Simulation summary

- OH-terminated amorphous Al$_{2}$O$_{3}$ (7.2 OH nm⁻²), reaction O-H* + MoO2Cl2 → O-MoO2Cl* + HCl at a full inhibitor layer of benzenethiol (bound by PhSH + OH* → C6H5S* + H2O; 2.7 per nm²), less one molecule per cell,, 1.11 nm² cell: r²SCAN+rVV10 (remark: one patch of a glass that a learned potential made; the slab has a lower form) reacting H-Cl distance at the transition state 1.43 Å, reacting Mo-O distance at the transition state 1.96 Å, reacting O-H distance at the transition state 1.40 Å, reacting Mo-Cl distance at the transition state 2.87 Å
- amorphous SiO2 with 4.1 OH per nm², reaction O-H* + MoOCl4 → O-MoOCl3* + HCl at a full inhibitor layer of bis(dimethylamino)dimethylsilane (bound by SiMe2(NMe2)2 + H* → SiC4H12N* + C2H7N; 2.1 per nm²), 1.45 nm² cell: r²SCAN+rVV10 (remark: one patch of a glass that a learned potential made; the slab has a lower form) reacting H-Cl distance at the transition state 1.59 Å, reacting Mo-O distance at the transition state 2.07 Å, reacting O-H distance at the transition state (shortest of 3) 1.06 Å, reacting O-H distance at the transition state (longest of 3) 1.39 Å, reacting Mo-Cl distance at the transition state 2.79 Å